- BiTi7 (space group Cmmm, #65), spin polarization neglected: r2SCAN+rVV10 formation energy from the elements 0.00 eV per atom
- CaCuO2 (space group P4/mmm): r2SCANh volume 11.6 A^3/atom
- MnPt2Se6 (space group C2/m): r2SCAN+rVV10 (remark: the magnetic order is undecided) total magnetic moment per atom 0.33 Bohr magnetons per atom
- PdPr5Sb2 (space group Pnma, #62): r2SCAN+rVV10 crystallographic density Dx 7.25 g/cm^3, formation energy ΔEcp relative to the most competing phases 18 meV per atom, D(EF) 0.84 per eV per atom
- TiRh8 (space group I4/mmm): r2SCAN shear modulus of elasticity 142 GPa, Young's modulus E 361 GPa
- barium tetragermanate-type BaSi4O9 (space group P321, #150), interstitial Ni: the study of a defect (r2SCAN, against HSE06's band edges) defect formation energy E_f (EF at midgap, most favorable chemical potentials) 2.75 eV, energy to form the interstitial from its elemental reservoir at a mid-gap Fermi level 2.75 eV
- SnCa3Se4 (space group P4/mmm, #123): HSE06 computed Eg (direct) 0.70 eV, computed Eg (with SOC) 0.64 eV
- Li3SbO4 (space group P2/c): HSE06 computed E_gap 5.15 eV